With r²SCAN, we obtain for La2RuPt (space group P4/mmm) a mean atomic volume of 23 Å³ per atom.
With r²SCAN, we obtain for CuAu2F12 (space group C2/c) an E_above_hull of 0.0 meV per atom, an atomization energy per atom of 2.60 eV per atom, a mass density of 5.93 g/cm³ and a formation energy with SOC of -1.216 eV per atom.